- bare Mo(110), band of the in-plane vibration of H bonded to three Mo (the lower in wavenumber of 2 such; one mode per cell) at the reacting site after the step SiHMe3 → SiMe3* + H*, 1.1 nm² cell: r2SCAN+rVV10 (remark: such values missed their lab check in r2SCAN+rVV10; the product may have lower forms) wave number (harmonic) 779 cm^-1, harmonic band position after H → D exchange 549 cm^-1
- low-cristobalite SiO2 (101) facet terminated by single silanols at 4.9/nm², surface O atom (bonded to Si, and to Si of the adsorbate; 0.3 Å below the adsorbate-free surface's top heavy atom) beside the adsorbed product of the step O-Si(OEt)3* + O3 → O-Si(OEt)2(OCHMe-OOOH)* (earlier: Si(OEt)4 binds at O-H and loses OEt as EtOH), 0.61 nm⁻² coverage: r2SCAN+rVV10 (remark: the product may have lower forms) O-Si bond distance 1.62 Å, interatomic distance of the O-Si bond (substrate to adsorbate) 1.61 Å
- CCCHO* on Ir(100): r2SCAN+rVV10//rev-vdW-DF2 (remark: the same calculation in rev-vdW-DF2 missed its lab check) energy of formation from CH4(g), H2O(g) and H2(g) 3.90 eV
- sapphire (aluminum oxide), zinc substitutional on aluminum adjacent to a zinc substitutional on aluminum, charge -1, spin 1/2, about C1 symmetry, nucleus: Zn with 6 O at 1.93 to 2.16 Å, part of the defect, 1.96 Å from the atom with the most spin: r2SCAN on HSE06 geometries (remark: HSE06, which gave the structure, may spread the hole too far) CQ(⁶⁷Zn) 19.4 MHz, Voronoi spin population of the atom 0.067 electrons
- a-Ga-Zn-O (cation ratio Ga:Zn = 2:1), Zn atom (neighbours O at 1.89, 1.96, 1.96 and 1.99 Å; nearest metal Ga at 2.83 Å), defect-free, melt-quenched sample 6: DFT (r2SCAN) (remark: not checked against measurements; a learned potential made the glass) initial-state Zn 1s core-level binding energy shift relative to the Zn average in the defect-free film -0.14 eV
- single In atom adsorbed on monolayer MoTe2: r2SCAN+rVV10 (remark: this method missed its lab check on barriers) minimum activation energy for surface diffusion by hopping 0.149 eV
- NH-terminated TiN(111) (1 ML of NH on the sites of the next N layer), C atom (bonded to 3 H and C; one of 2 alike) of intact adsorbed AlMe2(OiPr), 1.08 nm⁻² coverage: PBEsol ΔSCF on r2SCAN+rVV10 geometries (remark: its lab check passed, but had no case like this; an idealized termination; the hole is probably overscreened in this small cell) C 1s core-level binding energy relative to EF (calibrated against one experimental peak) 285.52 eV
- dimerized Si(100)-(2×1) with one terminal Si-Cl bond per dimer atom, etch step (*Si)2(*SiCl)SiCl + HCl(g) → (*Si)(*SiCl)SiCl2 + *SiH (HCl breaking the Si-Si back bond; doped with As; As in place of a subsurface Si, two bonds from the site), 1.18 nm² supercell: r2SCAN+rVV10 (remark: not checked against measurements; a state is metallic, and so sensitive to the k-mesh; for very heavy doping, and the dopant's effect is uncertain by about 0.1 eV; other bonds change too; the product probably lies well above its usual form) product energy relative to the separated reactants 0.84 eV
- [Pd(C2H6NO)(H2O)2]⁺ cation in water, square planar, singlet, ligand bound by 1 alcohol O and 1 amine N; ligand, in any protonation state: ethanolamine: ωB97M-V/SMD//B3LYP-D4 with no outer waters Wiberg bond order from Pd to the ligand's alcohol O 0.54, Wiberg bond index (WBI) for Pd–N(amine) 0.46, Wiberg bond order between Pd and coordinated water 0.23
- 4H-SiC(11-20):H surface, reaction AlCH3(g) + H* → AlH(CH3)* (insertion in a surface bond) at a surface Si atom, 1.07 nm² surface cell: HSE06-D3(BJ)//r2SCAN+rVV10 (remark: not checked against measurements) binding energy of the reactant to the surface (negative if bound) -0.64 eV, reaction energy ΔE (separated reactants → product) -1.33 eV
- (10-10)-oriented GaN whose outermost Ga atoms each carry one NH2 and whose outermost N atoms each carry one H, Ga atom (in C2H6Ga; bonded to 2 C, and to 2 N of the surface) of the adsorbed product of the step N-H* + GaMe3 → N-GaMe2* + CH4, 1.01 nm⁻² coverage: HSE06 ΔSCF on r2SCAN+rVV10 geometries (remark: its lab check passed, but had no case like this; the product may have lower forms) Ga 2p3/2 BE shift from the substrate signal -0.08 eV
- amorphous HfO2 surface with OH at an areal density of 6.7 nm⁻², O atom (in CH4AlO; bonded to H and Al, and to Hf of the surface; accepting an H bond from O, donating an H bond to O) of the adsorbed product of the step O-AlMe2* + H2O → O-AlMe(OH)* + CH4 (earlier: AlMe3 monomer binds at O-H and loses Me as CH4), 0.84 nm⁻² coverage: r2SCAN+rVV10 (remark: one small patch, and a learned potential made the glass; the product may have lower forms) O-H bond distance 0.97 Å, O-Al bond distance 1.84 Å, adsorbate–surface O–Hf bond length 2.36 Å, H-bond distance as acceptor, measured to the H on the donor O 2.02 Å, r(H···O) as hydrogen-bond donor 2.28 Å, height h above the top non-H atom of the adsorbate-free slab -2.2 Å
- borophosphosilicate glass with three B and two P to 14 Si (modelled as Si28B6P4O75), reaction Si-O + CH3OH → Si-OCH3 + H-O of one molecule with one Si-O bond, at one 1.64 Å bond picked for a low product, with the attacked Si bonded to 4 O, and the leaving O to 1 P and 1 Si at an angle of 137° to the bond, at the transition state: r2SCAN+rVV10 (remark: the glass is a bond-switching model) imaginary frequency ωi of the unstable mode in an otherwise rigid glass 66 cm^-1, separation between the Si under attack and the departing O 2.14 Å, Si–O distance (attacked atom to the molecule's O) 1.77 Å, separation of the migrating hydrogen from the molecule-derived oxygen 1.05 Å, distance of the transferred hydrogen atom from the leaving oxygen atom 1.41 Å
- aqueous H2O2/F⁻ oxidation of the Ge-Si bond in a Ge(SiH3)3-SiH3 cluster representing SiGe, 3 further explicit waters, etchant at 1 mol/L, its parts already together, a second alternative to the lowest path found, multistep oxidation: ωB97M-V/C-PCM//B3LYP-D4 (remark: this method missed its lab check; ωB97M-V's barriers for Ge and SiGe are far above those from measured etch rates) largest free energy barrier at 25 °C measured from the reactants or any preceding minimum 89.6 kJ/mol
- fluorinated m-HfO2(-111) with 18.3 F/nm², reaction Hf* + 4 F* + 3 Hacnac(g) → Hf vacancy + HfF(acnac)3(g) + 3 HF(g) (acnac = 4-iminopent-2-en-2-olate) at a top Hf atom (originally bonded to 6 F; already out on the surface, 6.3 Å from its lattice site), rebuilt surface structure, A_cell = 1.31 nm²: r2SCAN+rVV10 (remark: this method missed its lab check on which materials etch; the surface has many rebuilt forms, and lower ones may exist; the surface is metastable, as it has a lower form) overall ΔE per removed atom 2.86 eV
- a Ga vacancy near the interface of SiO2 on the polar faces of GaN, 0.6 Å into the GaN from interface 1, the Ga face, (0001), of GaN against SiO2, at a site bonded to 3 N + 1 O: hybrid DFT (HSE06) (remark: one site in one model; a metastable level; a nearby site is lower; a lower state of another sort isn't counted; includes a wider rearrangement of the stack; the carrier is trapped on other atoms nearby; this method missed its lab check; includes rebonding) optical (vertical) defect level for charge 0 → -1, referenced to the valence band edge of GaN 4.00 eV, energy gained by relaxing the defect in charge state -1 from the geometry of charge state 0 1.06 eV, optical (vertical) defect level for charge -1 → 0, referenced to the valence band edge of GaN 0.42 eV, energy gained by relaxing the defect in charge state 0 from the geometry of charge state -1 2.53 eV, ΔQ (0/-1) 29.9 amu^½ Å
- HfO2/SiO2 on (001) Si0.5Ge0.5 coherently strained to silicon, O atom (bonded to 3 Hf at 1.95 to 2.23 Å; 0.1 Å into the amorphous SiO2 from the SiO2/HfO2 interface nearest the channel's lower face) in a stack: HSE06 ΔSCF (remark: atoms' shifts narrowly missed their lab check; one small model of the interface; the alloy is an ordered stand-in) ΔEB(O 1s) relative to the average inside the amorphous SiO2 on the upper channel face -1.10 eV
- zinc-blende indium(III) phosphide, sulfur substitutional on phosphorus adjacent to the hydrogen interstitial, ground-state structure at each charge state q: hybrid DFT (HSE06) (remark: the pair may not be bound; it may have changed its form) thermodynamic transition level +2/0 above the valence band edge for -2% biaxial strain on (001), in the most stable defect orientation 0.716 eV
- distorted cubic TaN(100) without adsorbates, surface N atom (bonded to 4 Ta, and to Zr of the adsorbate; 0.2 Å above the adsorbate-free surface's top heavy atom) beside intact adsorbed Zr(NEtMe)4, 0.65 nm⁻² coverage: r2SCAN ΔSCF on r2SCAN+rVV10 geometries (remark: its lab check passed, but had no case like this; the thin slab distorts; the surface is metastable, as it has a lower form; the slab is probably too thin, so it may be 0.4 eV off) N 1s core-level binding energy relative to EF (calibrated against one experimental peak) 397.73 eV, N 1s BE shift from the substrate signal -0.69 eV, initial-state contribution to the N 1s core-level shift relative to the substrate peak -0.75 eV, relaxation contribution to the N 1s chemical shift with respect to the substrate peak 0.06 eV
- cubic triniobium aluminide (Nb3Al) [Pm-3n, no. 223], freestanding (100) thin film (t = 0.72 nm), 5-layer slab, Al/Nb-terminated on both sides, transport along the lower-conductivity in-plane <100> direction at 300 K: PBEsol on rescaled r2SCAN geometries (remark: not checked against measurements; functionals differ widely on its moments) ballistic Landauer conductance per width 5.20 G₀/nm, area-normalized ballistic conductance 0.568 ×10¹⁵ S/m², per-area ballistic conductance ratio (G/A)/(G/A)_bulk 0.587, (σ/τ)/(σ/τ)_bulk at equal constant τ 0.528
- the reaction SiH3CH3* → SiH2CH3* + H* on Si-terminated TaSi2(10-12) precovered with 17.7 Ta per nm², 1.53 nm² cell: r2SCAN+rVV10//rev-vdW-DF2 (remark: the same calculation in rev-vdW-DF2 missed its lab check on clean surfaces' barriers; it may split as it lands; the layer has a lower arrangement that the search missed; further bonds break past the saddle) forward activation barrier from the adsorbed reactant 0.33 eV
- Re adatom on Fe(100): r2SCAN+rVV10 (remark: this method missed its lab check on metal adatoms) adatom adsorption energy E_ads (gas-phase atom as zero, negative if bound) -5.157 eV
- reaction cyclo[CCHCHCHCHCHCHCH]* → CHCHCHCHCHCCHCH* on Al/Cu-terminated η2-CuAl(001) (axes b < c < a): harmonic transition-state theory on r2SCAN+rVV10//rev-vdW-DF2 (remark: the same calculation in rev-vdW-DF2 missed its lab check on barriers) base-10 logarithm of the forward reaction rate constant in s⁻¹ at 200 °C 0.4, base-10 logarithm of the forward reaction rate constant in s⁻¹ at 300 °C 2.6, base-10 logarithm of the forward reaction rate constant in s⁻¹ at 400 °C 4.1, log10(k_rev/s⁻¹) at 300 °C 3.7
- polar Pca2_1 HfO2(001) slab between the Ti faces of two TiN(111) electrodes shorted together, 8 cation planes thick, rock-salt TiN strained to fit the film, abrupt single-domain model, polarization counted from cubic fluorite, with 1/2 O added and 1/2 H added for each outermost cation at its top interface, at the bottom electrode: LDA on r2SCAN+rVV10 geometries (remark: the same calculation in r2SCAN+rVV10 missed its lab check; includes any change in the interface's bonding) ΔΦB for electrons (P away from electrode − P toward electrode) -0.17 eV
- wurtzite zinc(II) oxide, silver substitutional on zinc adjacent to the lithium interstitial, charge state +1, total spin 1/2, point group approx. Cs: r2SCAN on HSE06 geometries total silver spin population 0.33 electrons, total lithium spin population 0.00 electrons, total oxygen spin population 0.61 electrons, total zinc spin population 0.07 electrons
- gas-phase ligand exchange between RuCl2(CO)3 and Al(CH3)3 to form Ru(CH3)Cl(CO)3 and Al(CH3)2Cl: r2SCAN-D4//ωB97X-D3(BJ) (ωB97X-V for some structures) (remark: not checked against measurements) enthalpy of the singlet transition state for step 2 of 2 relative to the separated reactants at 298 K -81.2 kJ/mol
- the gas-phase dissociation BMe2(SiMe3) → BMe2 + SiMe3: r2SCAN-D4//ωB97X-D3(BJ) (remark: not checked against measurements) bond dissociation energy at 0 K 3.31 eV
- single Nb-for-Pd substitution in the uppermost atomic plane of Pd(100): RPBE on rescaled rev-vdW-DF2 geometries (remark: the same calculation in rev-vdW-DF2 missed its lab check on pure metals) ΔE_sub (Nb from Nb(s), Pd to Pd(s)) -1.70 eV, seg. energy (ref. like site at depth 3.9 Å, negative favors this site) 1.03 eV
- polar orthorhombic (Pca21) Hf0.5Zr0.5O2 with Ag on 6.25% of the cation sites and compensating vacancies on 4.69% of the O sites, zero stress, single Hf15Zr15Ag2O61 SQS, single domain, axis 1 ∥ long axis, axis 3 ∥ P (fluorite reference): DFT-PBEsol (remark: not checked against measurements; functionals disagree widely) e33 piezoelectric coefficient -0.57 C/m2
- interfacial O in the Cu(111)/Si3N4(0001) coincidence interface (beta polymorph of Si3N4), solute replacing Cu, d = 0.7 Å from the interface plane, solute density 1/0.50 nm⁻², coincidence cell 9:1, twist 0°, ε(Si3N4) = -0.3%, -0.3%: DFT (r2SCAN) (remark: not checked against measurements; an idealized interface, with no sites tried inside the Si3N4; the solute relaxes over 1 Å off that site) ΔE_seg from a bulk Cu interstitial site (negative = attractive) -2.61 eV
- zinc-blende gallium(III) arsenide [F-43m, no. 216], silicon substitutional on gallium adjacent to an arsenic-site vacancy, defect charge 0, Cs point symmetry: RPBE at r2SCAN's lattice mean Si–As distance over 3 neighbors of the defect Si atom in a 64-site cell with one k-point 2.458 Å
- tetragonal PTO [P4mm, no. 99], barium substitutional on titanium: hybrid DFT (HSE06) (remark: a further charge may be stable) most positive stable charge state 0.00 e, lowest charge state that is stable -2 e